DFT results

formula  symmetry  system  functional  remark  result
GaP (gallium monophosphide)  -  vacancy–Si complex (VP–SiGa), charge -1, spin 1/2, about C1 symmetry, nucleus: P with 4 Ga at 2.35 to 2.39 Å, 2.39 Å from the atom with the most spin  r2SCAN on HSE06 geometries  a lower, rearranged state exists  site spin magnetisation (Voronoi-cell integration) 0.059 electrons
beta-trisilicon tetranitride  -  Mg–B complex (MgSi–BSi), charge 0, spin 1/2, about C1 symmetry, nucleus: Mg with 4 N at 1.90 to 2.06 Å, part of the defect, 2.06 Å from the atom with the most spin  hybrid DFT (HSE06)  -  ²⁵Mg quadrupolar coupling constant CQ 17.3 MHz; EFG asymmetry parameter η 0.26; site spin magnetisation (Voronoi-cell integration) 0.003 electrons; integrated s spin density inside the atomic PAW sphere -0.001 electrons; d-orbital spin population in the atom's PAW sphere 0.002 electrons
surface step SiH3CH3* → CH3* + SiH3* on CoSi(100), cobalt/silicon-terminated, precovered by 0.6 iPr-dad per nm²  -  1.56 nm² cell, iPr-dad: 1,4-diisopropyl-1,4-diazabutadiene  harmonic transition-state theory on r2SCAN+rVV10//rev-vdW-DF2  the same calculation in rev-vdW-DF2 missed its lab check on clean surfaces' barriers; the barrier may be too high, as the path starts above the reactants' lowest state; the slab's lower magnetic state isn't used  log10 of the reactive uptake coefficient at 300 °C, excluding site blocking by the layer -3.7
monoclinic hafnium(IV) oxide  P21/c  Si–S complex (SiHf–SO), charge 0, on the O site with 4 Hf at 2.14 to 2.25 Å, atom: Si with 4 O at 1.67 to 1.84 Å and 1 S at 2.20 Å, part of the defect  r2SCAN ΔSCF  such values missed their lab check; the frozen core may make Si's shifts 10 to 20% too large  Si 2p core-level shift with respect to Si_Hf in the 0 charge state -0.29 eV; initial-state Si 2p binding-energy shift with respect to the Si_Hf defect with charge 0 0.00 eV; final-state screening term in ΔEB(Si 2p) relative to Si_Hf(q = 0) -0.29 eV
initially bare α-quartz SiO2(0001), closed by siloxane bridges, after adsorbing 4.9 HF per nm²  -  removal of one surface atom as H2O(g), 1.44 nm² cell  RPBE//r2SCAN+rVV10  not checked against measurements; a rebuilt layer, which a real surface needn't reach; an upper bound  ΔE_removal at the most favorable site found, with any ligands drawn from the surface 0.93 eV
amorphous form of Ga2O3  -  Ga atom (with a share of the trapped electrons; neighbours O at 1.88, 1.97, 2.08 and 2.08 Å; nearest metal Ga at 2.54 Å; 1.65 Å from the defect) at an O vacancy (charge 0; the missing O was bonded to 3 Ga; nearest metals Ga at 1.4 Å, Ga at 1.7 Å, Ga at 2.3 Å, Ga at 3.0 Å and Ga at 3.6 Å)  LAK on r2SCAN geometries  such values missed their lab check; a learned potential made the glass  ⁷¹Ga quadrupolar coupling constant C_Q -28.5 MHz; EFG asymmetry parameter η 0.16
CaO (burnt lime)  Fm-3m  tensile loading in the [110] direction, uniaxial stress state  DFT (r2SCAN)  not checked against measurements; approximate; only a few wavevectors were tested  ideal strength (true stress, limited by phonon instability) 20.4 GPa; engineering strain at which the crystal first becomes unstable in tension 15.1 %
HI dissociation (HI* → H* + I*) on Al3Ta(110), Al terminated, at an I precoverage of 6.5 per nm²  -  surface cell area 1.4 nm²  harmonic transition-state theory on rev-vdW-DF2  this method missed its lab check on clean surfaces' barriers; the surface itself rearranges; the layer rearranges into a lower form than its reference; the layer rearranges into a higher form than its reference, and a lower one may exist; an adsorbed state may be short-lived; the layer has a lower arrangement that the search missed; the products may have a lower form, or attract  base-10 logarithm of the per-site reverse rate constant in s⁻¹ at 300 °C and unit coverages 5.4
amorphous In-Ga oxide (In:Ga = 2:1)  -  H atom (of a hydroxyl; nearest O at 0.980 and 1.84 Å; its O has In at 2.18 Å (which has 4 O), In at 2.23 Å (6 O), In at 2.32 Å (7 O)) at interstitial H (charge -1; as a hydroxyl; nearest metals In at 2.6 Å, In at 2.8 Å, In at 2.8 Å, In at 2.8 Å and Ga at 2.8 Å)  LAK on r2SCAN geometries  such values missed their lab check, which had only other elements; a learned potential made the glass; metals trap two of the electrons, and in HSE06 such forms are almost never as stable as charge +1; includes a lasting rearrangement of the glass  C_Q(²H) 0.243 MHz; EFG asymmetry parameter η 0.05
amorphous form of In2O3  -  O atom (bonded to 4 In; 3.30 Å from the defect) at an O vacancy with one H 3.8 Å away (charge -1; as H on metal; the missing O was bonded to 3 In; the metals nearest to the vacant site are In at 1.8 Å, In at 1.9 Å, In at 2.2 Å, In at 3.5 Å and In at 3.5 Å)  LAK on r2SCAN geometries  such values missed their lab check; a learned potential made the glass; it may ionize in a larger cell; metals trap two of the electrons, and in HSE06 such forms are almost never as stable as charge +1  electric quadrupole coupling constant C_Q of the O-17 nucleus 2.34 MHz
AlN (aluminium nitride)  -  substitutional Ti on the Al site (TiAl), charge 0, spin 1/2, about Cs symmetry, nucleus: Al with 4 N at 1.87 to 1.90 Å, 3.13 Å from the atom with the most spin, mean of 2 alike  DD-PBE0 on HSE06 geometries  -  site spin magnetisation (Voronoi-cell integration) 0.003 electrons
Al on Si's site with added H near the interface of nitrided SiO2 on 4H-SiC(11-20)  -  2.1 Å into the 4H-SiC from interface 1  TASK  one site in one model; one charge is only metastable; the passivant doesn't stay bonded at the defect; its depth differs with its charge; the same calculation in HSE06 missed its lab check  (0/-1) charge transition level above the VBM of 4H-SiC 4.74 eV
the reaction NiCp(NO)* → Ni(NO)* + (Cp)* on Si-terminated NiSi2(111) precovered with 15.6 Ni per nm²  -  1.15 nm² cell  optB88-vdW//rev-vdW-DF2  the same calculation in rev-vdW-DF2 missed its lab check on clean surfaces' barriers; the surface itself rearranges  activation barrier relative to the adsorbed reactant 0.57 eV; transition-state energy referenced to the vapour-phase reactant -1.88 eV
sinoite (disilicon dinitride oxide)  -  substitutional Ni on the Si site (NiSi), charge 0, spin 2, about C1 symmetry, nucleus: Si with 1 O at 1.61 Å and 3 N at 1.71 to 1.75 Å, 3.09 Å from the atom with the most spin  r2SCAN on HSE06 geometries  the isotropic part lacks core polarization  ²⁹Si isotropic hf coupling (Axx + Ayy + Azz)/3 5.22 MHz; silicon-29 dipolar hyperfine coupling constant (A∥ − A_iso)/2 -0.27 MHz
anatase TiO2:Sb (I41/amd) with Sb_Ti on 6.25% of Ti sites, 1.8×10²¹ cm⁻³  -  periodically repeated neutral dopants, lattice constants fixed at the undoped r2SCAN values, no SOC  HSE06 on r2SCAN geometries  this method missed its lab check  electron optical effective mass 0.974 m_e; unscreened plasma energy ħω_p 1.61 eV
(Ca, Hf) co-doped layered hexagonal AlN with 8.33% Ca and 8.33% Hf on the cation sites, layers held flat  -  film constrained in plane to the (0001) net of the wurtzite phase, equibiaxial strain -3%, alloy modeled by one Al40Ca4Hf4N48 SQS  r2SCAN+rVV10  -  mean atomic charge of Al from Bader analysis 2.50 e; mean atomic charge of Ca from Bader analysis 1.37 e; mean atomic charge of Hf from Bader analysis 2.35 e; mean atomic charge of N from Bader analysis -2.40 e
zircon-type ZrSiO4  -  missing Si atom (VSi), net spin moment: 1 μB for charge -1, 0 μB for charge -2, metastable defect configuration for charge -2  hybrid DFT (HSE06)  one charge is never the lowest (negative U)  (-1/-2) double acceptor level above the valence band 3.76 eV; (-1/-2) double acceptor level below the conduction band 2.70 eV
Ru2Al3  I4/mmm  K diffusion by exchange with a vacancy, substitutional on the Al site, paired with V_Al  PBEsol on r2SCAN geometries  not checked against measurements; an upper bound; activation energies built on it missed their lab check  barrier to migration parallel to the (001) plane 1.95 eV; upper bound on the 3D migration barrier 3.88 eV
amorphous La2Si2O7 network  -  one He atom, at rest in the lowest-energy site of one cell, centered 2.72 Å from the nearest atom of the pristine glass, shortest contact He–O 2.74 Å  r2SCAN+rVV10  a learned potential made the glass  atoms-in-molecules (AIM) charge on helium -0.02 e; greatest distance moved by any atom of the glass 0.04 Å; deformation energy of the glass 0.00 eV
amorphous As2Se3 network  -  reaction As-Se + NH3 → As-NH2 + H-Se of one molecule with one As-Se bond, one representative site, d(As–Se) = 2.5 Å, ∠As–Se–As = 88°, attacked As bound to 3 Se, leaving Se to 2 As  r2SCAN+rVV10  a learned potential made the glass; the attacked bond doesn't fully break  zero-point correction to ETS, with the free gas and the empty glass as reference -0.07 eV; ΔE_ZPE for the reaction (starting from the free gas and the empty glass) -0.04 eV
amorphous oxide of In and Ga in the atomic ratio 1:5  -  O atom (bonded to 1 In and 2 Ga; 2.34 Å from the defect) at interstitial H (charge +1; as a hydroxyl; nearest metals Ga at 2.4 Å, Ga at 2.5 Å, Ga at 2.6 Å, Ga at 3.0 Å and Ga at 3.4 Å)  DFT (r2SCAN)  such values missed their lab check; a learned potential made the glass  electric quadrupole coupling constant C_Q of the O-17 nucleus 6.11 MHz; EFG asymmetry parameter η 0.13
4H-carborundum  -  substitutional Cu on the C site (CuC), 4H, C(k) site, neutral charge state, 3 unpaired electrons  HSE06 (partly with r2SCAN force constants) + T-matrix  not checked against measurements; leaves out scattering by the defect's spin or reorientation; from a small supercell, whose images affect the defect strongly  frequency of the lowest phonon-scattering resonance, sharp or broad, determined from scattering phase shifts 3.9 THz
initially bare diamond(100), with symmetric dimers (2×1), after adsorbing 7.9 O per nm²  -  removal of one surface atom as CO(g), 1.01 nm² cell  rev-vdW-DF2//r2SCAN+rVV10  not checked against measurements; a rebuilt layer, which a real surface needn't reach; an upper bound; r2SCAN+rVV10's magnetism here may be an artefact  ΔE_removal at the most favorable site found, with any ligands drawn from the surface 2.32 eV
Ni2Si (dinickel silicide)  Pnma  substitutional W on the Ni site (WNi), most stable of the symmetry-inequivalent sites, chemical-potential limits from the pure elements or the onset of spontaneous vacancies, other compounds neglected  PBEsol on r2SCAN geometries  not checked against measurements  heat of solution of bulk tungsten at the Ni-rich limit 1.61 eV; heat of solution of bulk tungsten at the Si-rich limit 0.68 eV